We ran RPBE//r2SCAN+rVV10 on the ligand transfer Cl* + Hacnac → acnac* + HCl (acnac = 4-iminopent-2-en-2-olate), which hands acnac to a top Mg atom (originally bonded to 5 Cl) on MgCl2(10-14) (1.56 nm² cell) (remark: not checked against measurements; the product has a lower form) and found that its energy of reaction between the separated reactants and the separated products is 1.07 eV and its energy change on desorption of the gaseous product is -0.16 eV.
When the reaction Ni(C2H5)Cl* + H* → NiCl* + C2H6* on Al-terminated Ni2Al3(10-11) is calculated with r2SCAN+rVV10//rev-vdW-DF2 (remark: this method puts whole depositions too far uphill), the reaction energy at infinite separation of the adsorbed species is 0.21 eV.
We ran r2SCAN+rVV10//rev-vdW-DF2 on the loss of one H atom from adsorbed CH3OH to the Hf/N-terminated HfN(100) surface, leaving CH3O* and H* (remark: not checked against measurements) and found that its reaction energy at infinite separation of the adsorbed species is -1.71 eV.
When the reaction of adsorbed Al(C2H5)3 with adsorbed CuCl to form adsorbed Al(C2H5)3Cl and an adsorbed copper atom on Al/Cu-terminated η2-CuAl(001), with cell axes ordered b < c < a is calculated with rev-vdW-DF2 (remark: this method puts whole depositions too far uphill), the reaction energy at infinite separation of the adsorbed species is 0.39 eV.
When the etch step (*Ge)GeCl3 + H(g) → *Ge• + GeHCl3(g) (H• breaking the last Ge-Ge back bond; once the site has reacted with 2 Cl2) on Si0.5Ge0.5(100)-(2×1), with one Cl on each dimer atom (at a site with one Ge that starts bonded to Cl at 2.17, Cl at 2.17, Cl at 2.19 and Ge at 2.57 Å, whose 2.57 Å bond breaks, 1.22 nm² cell) is calculated with rev-vdW-DF2//r2SCAN+rVV10 (remark: not checked against measurements; includes the strain of a crowded layer; may include the relief of strain in an etched pit; one random arrangement of the alloy), the net energy change from isolated reactants to isolated products is -2.79 eV, the ΔE (separated reactants → adsorbed products) is -3.14 eV and the E_des of the gaseous product is 0.35 eV.
We ran RPBE//rev-vdW-DF2 on the AlH(CH3)2* + CuCl* → AlH(CH3)2Cl* + Cu* step on the (101) facet of θ-phase CuAl2 with Al/Cu termination (remark: this method puts whole depositions too far uphill; a bond is so stretched that an adsorbate may be little more than its pieces) and found that its reaction energy at infinite separation of the adsorbed species is -0.21 eV.
We ran r2SCAN+rVV10//rev-vdW-DF2 on the reaction SiCl2CH3* → CH3* + SiCl2* on Sc/Si-terminated ScSi(010) (axes c < a < b) (remark: not checked against measurements) and found that its reaction energy at infinite separation of the adsorbed species is 0.26 eV.
When the reaction of adsorbed N2H4 with adsorbed I to form adsorbed NH2NH and HI on the N-terminated (10-11) surface of ε-TaN is calculated with optB88-vdW//rev-vdW-DF2 (remark: not checked against measurements), the reaction energy at infinite separation of the adsorbed species is 1.06 eV.
When the reaction H2 → H* + H* (dissociative adsorption) on bare monoclinic WO3(001) (1.08 nm² surface cell) is calculated with RPBE//r2SCAN+rVV10 (remark: not checked against measurements; charge probably enters the slab's conduction band, so it's sensitive to the k-mesh and method), the ΔE_rxn from the separated reactants to the product, at the most favourable site found is 0.16 eV.
When the etch step (*O)SiF3 + HF(g) + HF(g) → *OH + HF(g) + SiF4(g) (HF breaking the last Si-O back bond, with a second HF as the proton's relay; once the site has reacted with 2 HF) on low-cristobalite SiO2(101) with 4.9 NH2 per square nanometre (1.63 nm² surface cell) is calculated with r2SCAN+rVV10 (remark: not checked against measurements; the surface is metastable, as it has a lower form), the net energy change from isolated reactants to isolated products is 0.11 eV, the reaction energy from separated reactants to separated products at the most favorable site found is -0.06 eV and the ΔE (separated reactants → adsorbed products) is -1.06 eV.
When the surface reaction IrF_ad → Ir_ad + F_ad on B/Ir(111) (B precoverage 23.3 atoms nm⁻²) (surface cell area 1.03 nm²) is calculated with r2SCAN+rVV10//rev-vdW-DF2 (remark: this method puts whole depositions too far uphill; the surface itself rearranges; the search may have missed a lower arrangement of the layer), the reaction energy at infinite separation of the adsorbed species is -0.92 eV.
We ran rev-vdW-DF2 on r2SCAN+rVV10 geometries on the reaction Zr-O + CH3OH → Zr-OCH3 + H-O of one molecule with one Zr-O bond in ZrO2 in the amorphous state (lowest among the bonds of this kind examined) (remark: the same calculation in r2SCAN+rVV10 missed its lab check on reaction energies; a learned potential made the glass; the search is unsure in glasses with a metal; the attacked bond doesn't fully break) and found that its reaction energy ΔE referenced to the isolated molecule and the bare glass, negative if favorable is -0.15 eV.
We ran HSE06-D3(BJ)//r2SCAN+rVV10 on the etch step I(g) → I (on the site's own Ge), with none of the surface's bonds parted (the first reaction of I• near the Ge-Ge back bond of (*Ge)3GeI) on (111) surface of germanium with one H atop every top-layer Ge atom (1.25 nm² surface cell) (remark: not checked against measurements; its electronic state is in doubt; the product is barely a minimum; without the halogen atom's spin-orbit coupling) and found that its reaction energy from the separated reactants to the product is -0.06 eV.
When the reaction Si-H + HCl → Si-Cl + H2 of one molecule with one Si-H bond in hydrogenated amorphous silicon, with 10% H (modelled as H12Si108) (at one 1.49 Å bond picked for a low transition state, with the attacked Si bonded to H at 1.49, Si at 2.40, Si at 2.44 and Si at 2.47 Å, and the leaving H to 1 Si) is calculated with r2SCAN+rVV10 (remark: this method missed its lab check on reaction energies; a learned potential made the glass; some cells of the glass have a lower form), the net reaction energy (zero at infinitely separated molecule and glass, byproduct evolved as free gas, exothermic negative) is -0.63 eV.
We ran optB88-vdW//rev-vdW-DF2 on the reaction Zr(CH3O)* → Zr* + CH3O* on Si-terminated ZrSi2(021) (axes c < a < b) (remark: this method puts whole depositions too far uphill) and found that its reaction energy at infinite separation of the adsorbed species is 0.46 eV.
When the reaction As-Se + H2 → As-H + H-Se of one molecule with one As-Se bond in As2Se3 in the amorphous state (lowest among the bonds of this kind examined) is calculated with rev-vdW-DF2 on r2SCAN+rVV10 geometries (remark: the same calculation in r2SCAN+rVV10 missed its lab check on reaction energies; a learned potential made the glass), the reaction energy ΔE referenced to the isolated molecule and the bare glass, negative if favorable is 0.31 eV.
When HCOOH* → CHOH* + O* on Mo(321) already carrying 6.3 × 10¹⁴ Br adatoms/cm² (surface cell area 1.11 nm²) is calculated with optB88-vdW//rev-vdW-DF2 (remark: not checked against measurements), the reaction energy at infinite separation of the adsorbed species is -1.24 eV.
When the surface reaction AlCl(ads) → Al(ads) + Cl(ads) on Rh(100) is calculated with RPBE//rev-vdW-DF2 (remark: this method puts whole depositions too far uphill), the reaction energy at infinite separation of the adsorbed species is 0.59 eV.
When MoOI3* → MoI3* + O* on the Si-terminated Mo5Si3(110) surface is calculated with optB88-vdW//rev-vdW-DF2 (remark: this method puts whole depositions too far uphill), the reaction energy at infinite separation of the adsorbed species is -1.33 eV.
We ran ωB97M-V//r2SCAN+rVV10 on the ligand transfer F* + TiCl4 → Cl* + TiFCl3, which hands Cl to the added Al atom (originally bonded to 5 F; already with 2 Cl in place of as many F) on alpha-AlF3 (01-12) slab with one surplus AlF3 formula unit on the surface (1.92 nm² surface cell) (remark: not checked against measurements; a state may be metastable) and found that its ΔE_rxn (separated reactants → separated products, lowest-energy surface configuration found) is 0.16 eV.
When the reaction Ru(cymene)(chd)* + O* → Ru(chd)* + cyclo[C(CH(CH3)2)CHCHC(CH3)(O)CHCH]* on Ru(10-11) (chd: 1,3-cyclohexadiene, cymene: p-cymene) is calculated with optB88-vdW//rev-vdW-DF2 (remark: this method puts whole depositions too far uphill; an adsorbate's ring lies on the surface, and has nearly left its metal), the reaction energy at infinite separation of the adsorbed species is -2.23 eV.
When the ligand transfer F* + SiCl4 → Cl* + SiFCl3, which hands Cl to a top Ga atom (originally bonded to 5 F; already with 1 Cl in place of as many F) on 5-coordinated surface site of GaF3 (01-12) (2.01 nm² surface cell) is calculated with r2SCAN+rVV10 (remark: not checked against measurements; other bonds change too), the ΔE_rxn (separated reactants → adsorbed products, before desorption) is -1.27 eV.
When the loss of one Cl atom from adsorbed TiCl2 to the Si/Ti-terminated Ti5Si3(0001) surface, leaving TiCl* and Cl* is calculated with optB88-vdW//rev-vdW-DF2 (remark: this method puts whole depositions too far uphill; the program warned about an electronic state), the reaction energy at infinite separation of the adsorbed species is -0.47 eV.
When the reaction P=O + HCl → P(Cl)-OH of one molecule with one P=O bond in borophosphosilicate glass with a 3:2:14 molar ratio of boron to phosphorus to silicon (model composition Si28B6P4O75) (at a 1.45 Å bond chosen as representative, where the P under attack has four O neighbors at 1.45, 1.57, 1.57 and 1.58 Å and the O of the double bond is bonded to 1 P) is calculated with r2SCAN+rVV10 (remark: this method missed its lab check on reaction energies; the glass is a bond-switching model), the reaction energy ΔE referenced to the isolated molecule and the bare glass, negative if favorable is 0.77 eV.